Calculations on Ti(CH3)Cp2 adsorbed on Si/Ti-terminated C54-TiSi2(131) (axes a < b < c) with r²SCAN+rVV10//rev-vdW-DF2 (remark: the same calculation in rev-vdW-DF2 missed its lab check; an adsorbate's ring lies on the surface, and has nearly left its metal) yield a formation energy relative to Ti(s), CH<sub>4</sub>(g) and H<sub>2</sub>(g) of 9.48 eV.
With rev-vdW-DF2, we obtain for a bilayer of GaSe-type Ga2SSe (Se-Ga-Ga-S from the bottom) on SnS2 sliding from AbC AbbA to AbC BccB stacking (sites lettered from the bottom, anions in capitals, strained to a common lattice) (remark: not checked against measurements; sensitive to the choice of valence shells) an interlayer binding energy (in AbC AbbA stacking) of 16.71 meV/Å², a sliding energy barrier per cell from AbC AbbA stacking of 17.19 meV per unit cell, an energy barrier per interface area for sliding out of AbC AbbA stacking of 1.462 meV/Å², an energy barrier to sliding out of AbC BccB stacking of 14.51 meV per unit cell and a peak interlayer shear stress (out of AbC AbbA stacking) of 344 MPa.
With DD-r²SCAN, we obtain for the Sc<sub>Zr</sub> defect in monoclinic zirconia in P2<sub>1</sub>/c (μ<sub>tot</sub>(q = +1) = 2 μB, μ<sub>tot</sub>(q = 0) = 1 μB, q = 0 in a metastable atomic configuration) (remark: the same atoms are lower as another defect; the host also self-traps holes; such values missed their lab check) an optical ionization energy (vertical) for hole detrapping from charge +1 of 2.11 eV.
With rev-vdW-DF2, we obtain for AlH(CH3)2 adsorbed on Al-terminated γ-TiAl(110) precovered with 3.7 CH3CH(CH3)O per nm² (supercell area of 1.37 nm²) (remark: this method missed its lab check on clean surfaces; an adsorbed state may be short-lived; the search may have missed a lower arrangement of the layer) a surface binding energy of the adsorbate, E<sub>b</sub> (negative if bound) of -1.40 eV.
With HSE06 on r²SCAN geometries, we obtain for an In atom (bonded to 5 O and 1 H; to 6 O without the defect; 2.32 Å from the defect) at an O vacancy holding one H (charge +1; as H on metal; the missing O was bonded to 2 In and 1 Ga; nearest metals Ga at 2.0 Å, In at 2.3 Å, In at 2.7 Å, Zn at 3.7 Å and Ga at 3.8 Å) in amorphous In-Ga-Zn oxide (In:Ga:Zn = 10:1:1) (remark: such values missed their lab check, which had only other elements; a learned potential made the glass) a ¹¹⁵In nuclear quadrupole coupling constant (C_Q) of 361 MHz.
With rev-vdW-DF2, we obtain for Si2Cl6 adsorbed on bare Ni(111) (coverage 1.20 per nm², intact) (remark: the same calculation in r2SCAN+rVV10 missed its lab check; at best metastable, as a reacted form is lower in r2SCAN+rVV10) an adsorption energy, negative when adsorption is favourable of -0.60 eV.
Calculations on Ir on In's site in InAl3P4 in P-43m (an ordered alloy) with DD-RSH-CAM (remark: spin-orbit coupling matters here, and is left out; less sure for a partly filled d or f shell) yield a trap level E<sub>t</sub> − E<sub>v</sub> (2+/+) of 0.41 eV, a trap depth E<sub>c</sub> − E<sub>t</sub> (2+/+) of 2.14 eV, a trap level E<sub>t</sub> − E<sub>v</sub> (+/0) of 1.03 eV, a trap depth E<sub>c</sub> − E<sub>t</sub> (+/0) of 1.52 eV, a trap level E<sub>t</sub> − E<sub>v</sub> (0/−) of 1.44 eV and a trap depth E<sub>c</sub> − E<sub>t</sub> (0/−) of 1.11 eV.
With B3LYP-D4/C-PCM, we obtain for the second transition state in the aqueous cleavage of the Si-N bond of SiF3-NHSiF3 (a cluster model of silicon nitride) by HF (3 further explicit waters, etchant at 1 mol/L, associative path; at this point: Si-O forms) a Si(central)–N(leaving) bond length of 1.752 Å, an imaginary-mode frequency ν<sub>i</sub> (magnitude) of 71 cm-1, a length of the partially formed Si-O bond of 2.778 Å and an angle between the forming bond and the leaving-group bond of 78 deg.
Calculations on the reaction Si-H* + NiCp2 → Si-Ni(C5H5)* + CpH (ligand exchange on a hydrogen-ended surface) on Si(100)-(2×1) with H-Si-Si-H surface dimers (1.18 nm² supercell) with r²SCAN+rVV10 (remark: not checked against measurements; includes a rearrangement after desorption) yield a desorption energy of the volatile product of -0.04 eV.
Calculations on the Si<sub>i</sub> defect in ordered AlSb<sub>0.5</sub>As<sub>0.5</sub> in P-4m2 (alloy with an ordered atomic arrangement) with r²SCAN+rVV10 yield a distance between Si and its nearest neighbor Al in the 0 charge state of 2.32 Å.
Calculations on the Zn<sub>Y</sub> defect in bixbyite yttrium oxide (Y site with O coordination number 6 and average bond distance 2.28 Å, supercell moment 3 μB for charge +2, 2 μB for charge +1, metastable atomic arrangement for charge +2) with DFT-HSE06 (remark: the same atoms are lower as another defect; the carrier changes its orbital on the way; the host also self-traps holes; from an extrapolated curve; such barriers missed their lab check, and real ones can be far lower) yield a classical activation energy for hole capture at charge +1, from the CC diagram of 0.24 eV.
Calculations on the reaction O-Ge(OMe)3* + Se(SiMe3)2 → O-Ge(OMe)2(Se(SiMe3))* + SiMe3(OMe) (ligand swap with a co-reactant; following O-H* + Ge(OMe)4 → O-Ge(OMe)3* + MeOH; the grafted Ge is bonded to one O of the surface) on α-cristobalite SiO<sub>2</sub>(101) slab with 4.9 single Si–OH groups per square nanometer of surface (cell area 1.63 nm²) with HSE06-D3(BJ)//r²SCAN+rVV10 yield a lowest unoccupied eigenvalue of the final-state slab (E<sub>vac</sub> = 0, any gas-phase product removed) of -1.29 eV.
With rev-vdW-DF2, we obtain for MoO<sub>2</sub>Cl<sub>2</sub>/Si-terminated Mo<sub>3</sub>Si(110) with an Mo precoverage of 17.7 nm⁻² (supercell area of 1.35 nm²) (remark: an adsorbed state may be short-lived; it may split as it lands) a minimum Mo(ads)-Mo(surf) bond distance of 2.67 Å, a closest Cl(ads)–Mo(surf) contact of 2.39 Å, a closest O(ads)–Mo(surf) contact of 1.85 Å, a longest Mo-Cl bond length in the adsorbate of 2.60 Å and a longest Mo-O bond length in the adsorbate of 2.14 Å.
Calculations on an O atom (bonded to 2 In and 1 Ga at 1.86 to 2.08 Å) in amorphous 3:1:1 indium-gallium-zinc oxide (pristine, quenched model 7) with LAK on r²SCAN geometries (remark: such values missed their lab check; a learned potential made the glass) yield a ¹⁷O quadrupole coupling constant (C_Q) of 5.87 MHz.
Calculations on cubic SiC (3C, F-43m) doped with 7.6×10²⁰ cm⁻³ V (1.56% of the Si sites) (without spin-orbit coupling, r2SCAN cell size and shape kept as before doping, periodically spaced neutral dopants, local point group -42m) with TASK on r²SCAN geometries (remark: not checked against measurements; another form is close in energy, and other methods may prefer it) yield a computed mean in-gap impurity-band position ⟨E<sub>IB</sub>⟩ − E<sub>VBM</sub> (majority spin) of 1.36 eV, a computed low-energy edge of the spin-majority impurity band (IB) in the forbidden gap, measured from the VB top of 1.29 eV, a computed height of the majority-spin in-gap dopant band top above the VB edge of 1.41 eV, an in-gap impurity band filling (majority spin) of 100 %, a V-projected weight of the in-gap impurity band (majority spin) of 82 % and a contribution of the atoms neighboring V to the majority-spin in-gap impurity band of 4 %.
Calculations on a neutral Te atom on Si's site in clean Si(001)-2×1 with its top two layers of Ge (2.36 nm² supercell) with r²SCAN+rVV10 (remark: this method missed its lab check; includes a rearrangement of the surface; may include the trapping of the dopant's carrier; the dopant has lost some of that site's bonds) yield a segregation energy from layer 9 to layer 4 (beneath a dimer row), negative if favorable of -1.08 eV.
With DFT-r2SCAN, we obtain for an O atom (bonded to 1 In, 2 Ga and 1 Zn; 3.08 Å from the defect) at interstitial H (charge +1; as a hydroxyl; nearest metals Ga at 2.2 Å, Zn at 2.4 Å, Ga at 2.7 Å, In at 2.8 Å and In at 2.9 Å) in amorphous 1:4:1 indium-gallium-zinc oxide (remark: not checked against measurements; a learned potential made the glass; without the cell's charged background, about 0.2 eV higher per unit of positive charge; with the core hole its sign may differ) an initial-state contribution to the O 1s binding energy shift from the average over O atoms in the defect-free film of 0.26 eV and a ΔE<sub>B</sub>(O 1s, initial state) with respect to the same site in the defect-free cell of 0.16 eV.
Calculations on gaseous Fe(CO)4(NMe3)⁺ (doublet, cation of: tetracarbonyl(trimethylamine)iron) with ωB97X-D3(BJ) yield a maximum Hirshfeld spin on an individual carbonyl ligand of 0.03 and a Hirshfeld spin on NMe3 of 0.02.
With DFT-r2SCAN, we obtain for a nearest-neighbor P<sub>Ge</sub>–B<sub>Ge</sub> pair in zinc-blende Si<sub>0.5</sub>Ge<sub>0.5</sub> (an ordered alloy, charge 0, Cs symmetry, atom: the defect's P, with 4 Si as neighbours) a single-atom spring constant k<sub>max</sub> along the stiffest direction with all other atoms clamped of 11.8 eV/Å², an on-site IFC (intermediate axis, other atoms fixed) of 11.3 eV/Å² and a minimum principal value of the onsite force-constant tensor Φ<sub>ii</sub> (all other atoms clamped) of 10.1 eV/Å².
Calculations on the reaction Ni(iPr-dad)2* → Ni(CH3CH(CH3)NCHCHNC(CH3)CH3)(iPr-dad)* + H* on Ni/Si-terminated NiSi(111) precovered with 0.6 iPr-dad per nm² (1.54 nm² cell, iPr-dad: 1,4-diisopropyl-1,4-diazabutadiene) with rev-vdW-DF2 yield a breaking C-H bond distance at the TS of 1.71 Å, a modulus of the imaginary harmonic frequency of the transition structure on a rigid slab of 418 cm-1, a net Bader charge of the adsorbate at the transition state of -0.65 e and a ΔE<sub>ZPE</sub>‡ for the forward reaction of -0.18 eV.
With r²SCAN ΔSCF on HSE06 geometries, we obtain for a Zr atom (bonded to 6 O at 2.03 to 2.63 Å; 4.4 Å from the defect's centre; 6.0 Å into the amorphous Hf0.5Zr0.5O2 from the interface) at interstitial H (charge +1; 4.6 Å into the amorphous Hf0.5Zr0.5O2 from the interface) in a stack of a-Hf<sub>0.5</sub>Zr<sub>0.5</sub>O<sub>2</sub>/a-SiO<sub>2</sub> stack (remark: atoms' shifts narrowly missed their lab check; one small model of the interface) a defect-induced shift in the Zr 3d binding energy of the same atom of 0.19 eV.
Calculations on an O atom (bonded to 1 Ti at 1.92 Å, 1 Mo at 2.01 Å and 1 Hf at 2.05 Å; bonded to the added Ti; 1.9 Å into the monoclinic HfO2(010) from the electrode's outer plane) at Ti on Hf's site (3.2 Å into the monoclinic HfO2(010) from the electrode's outer plane) in a stack of monoclinic HfO<sub>2</sub>(010) film with Mo(110) top and bottom electrodes and 5.6 × 10¹⁴ cm⁻² of extra oxygen with PBEsol ΔSCF on r²SCAN geometries (remark: atoms' shifts narrowly missed their lab check; one small model of the interface) yield a defect-induced shift in the O 1s binding energy of the same atom of -0.03 eV, an O 1s ΔBE, initial-state part (with defect minus without, same atom) of 0.17 eV and a contribution of final-state screening to the oxygen 1s XPS shift compared with the same atom without the defect of -0.20 eV.
Calculations on the reaction Si-O + HCl → Si-Cl + H-O of one molecule with one Si-O bond in glassy La<sub>2</sub>Si<sub>2</sub>O<sub>7</sub> (one site chosen for a low-lying TS, bond length 1.61 Å, attacked Si neighbors: 4 O, leaving O neighbors: 1 Si + 2 La, angles to the bond: 99°, 109°) with r²SCAN+rVV10 (remark: this method missed its lab check on reaction energies; a learned potential made the glass; other bonds change too; the search is unsure in glasses with a metal; the molecule falls apart with no barrier; the attacked bond doesn't fully break; includes a lasting rearrangement of the glass) yield an energy of reaction from the separated gas molecule and glass, negative when energetically favored of 0.06 eV.
Calculations on an ordered monolayer of the carboxylic acid C8H8O2 (R-COOH → RCOO* + H*, R = benzyl, H* on a surface anion) on uncovered (110) surface of SnO<sub>2</sub> with the rutile structure with rev-vdW-DF2 (remark: not checked against measurements; sensitive to the slab's thickness; a small difference, which magnifies errors) yield a grafting energy per additional molecule between grafting densities of 2.33 and 3.11 nm⁻² (negative = favourable) of -2.1 eV.